Simulation summary

HSE06+BSE predicts that Mg2 S3 Zn1 (space group P63/mcm) has a RI at 589 nm (incl. excitons) of 2.524.